First-principles data

rev-vdW-DF2 run on dissociation of adsorbed NH3 into adsorbed NH2 and H on NH-precovered Mo(110) (12.5 NH per nm²), lateral cell area: 1.12 nm² finished: N-H distance in the transition state (breaking bond) = 1.52 Å, magnitude of the transition state's imaginary frequency (rigid slab) = 1193 cm-1, net Bader charge on the adsorbate in the transition state = -0.52 e, zero-point correction to the forward barrier = -0.23 eV
transition-state theory on HSE06-D3(BJ)//r²SCAN+rVV10 run on amorphous SiO2 with 4.1 OH per 100 Å² of surface, reaction [C2H3O2]* + AlMe3 → Me* + [C2H3O2]AlMe2 (AlMe3 = trimethylaluminium) at a full inhibitor layer of acetic acid (bound by AcOH + OH* → C2H3O2* + H2O; 3.4 per nm²), in-plane cell area 1.45 nm², pressure of the gas 10 Pa (remark: not checked against measurements; from a constrained structure, not a true saddle; one patch of a glass that a learned potential made; the slab has a lower form; with estimated vibrations) finished: log10 of the rate constant of the reaction from the adsorbed state in s⁻¹ (250 °C) = 1.2
HISS run on N on O's site in amorphous Ga-Zn oxide (Ga:Zn = 2:1), at an O site originally bonded to Ga at 1.84 Å, Ga at 1.88 Å, Zn at 1.96 Å (remark: a learned potential made the glass; not checked against measurements, and a related check on crystals missed; a single hole may be bound too weakly; one site in one model) finished: transition level below conduction band (+1/0) = 2.03 eV, transition level below conduction band (0/-1) = 1.99 eV, transition level above valence band (+1/0) = 1.77 eV, transition level above valence band (0/-1) = 1.80 eV
r²SCAN run on zinc-blende GaP, silicon interstitial, minimum-energy geometry along the jump path (remark: a rival form or path lies close; not checked against measurements) finished: isotropic principal value of the elastic dipole (positive if it expands the crystal) (charge +2, Fermi level at the valence band top) = 12.0 eV